Calculated properties

According to r2SCAN ΔSCF on r2SCAN+rVV10 geometries, a surface Ru atom (bonded to 6 Al and 4 Ru, and to 2 Cl of the adsorbate; 0.2 Å above the adsorbate-free surface's top heavy atom) beside reacted SOCl2 (split into OS (on Al and Ru) and 2 × Cl (on Al and Ru)) on bare RuAl(110) (coverage 1.00 per nm²) (remark: its lab check passed, but had no case like this; other products may be lower) has a Ru 3d5/2 binding energy shift relative to the substrate peak of 0.17 eV, a Ru 3d5/2 XPS shift due to initial-state effects, measured from the substrate's own peak of 0.36 eV and a core-hole screening contribution to the Ru 3d5/2 BE shift relative to the substrate signal of -0.19 eV.
According to RPBE ΔSCF on r2SCAN+rVV10 geometries, a Ru atom (in C14H16Ru; bonded to 10 C, and to Ru of the surface) of reacted Ru(EtCp)2 (split into C14H16Ru (on Ru) and 2 × H (on Ru)) on bare Ru(0001) (coverage 0.99 per nm²) (remark: not checked against measurements; other products may be lower; less sure for a transition metal in a compound) has a core-level Ru 3d5/2 binding-energy shift (relative to Ru bonded to 10 C in gaseous Ru(EtCp)2, after adding the adsorbate-free surface's work function) of -0.13 eV.
According to PBEsol ΔSCF on r2SCAN+rVV10 geometries, a Ru atom (bonded to 4 O) of intact adsorbed RuO4 on (110) surface of molybdenum with a 2×1 superstructure of oxygen in threefold hollows at half-monolayer coverage (coverage = 0.89/nm2) (remark: not checked against measurements; partly dissociated, with a bond stretched by over 18%; at best metastable, as a reacted form is lower; a bond of the surface opens; less sure for a transition metal in a compound) has a Ru 3d5/2 binding energy shift relative to Ru bonded to 4 O in gas-phase RuO$_4$, with the work function of the adsorbate-free surface added of -8.68 eV.